First-principles data

formula & space group & system & theory & remark & result \\
\hline
zinc blende Si$_{0.5}$Ge$_{0.5}$ & F$\bar{4}$3m & (110) slab, 7.9 Å film, hydrogen-capped & PBEsol & - & ionization energy 4.54 eV \\
dilithium sulfide & Immm & Bi dopant on a S site, under +3.6% of biaxial strain in the (110) plane, 1 in 8 & HSEsol & - & calculated widest gap near the Fermi level 1.622 eV; calculated gap between filled and empty levels 0.000 eV \\
Sn$_2$Si$_4$C$_5$Ge & Pm & - & r2SCAN & - & lattice constant a 4.599 Å; lattice constant b 3.183 Å; lattice constant c 10.85 Å \\
matlockite-type BaFCl & P4/nmm & Te dopant on a Cl site, 1 in 8 & PBE & doubtful & largest spin moment on one atom 0.610 μB \\